First-principles data

Task: estimate the r2SCAN result for Sc4CNO2 (No. 139).
Answer: a-axis lattice constant 4.522 angstrom, c-axis lattice parameter 8.971 angstrom, D_calc 4.307 g/cm³ and mean nearest-neighbour (NN) spacing 2.243 angstrom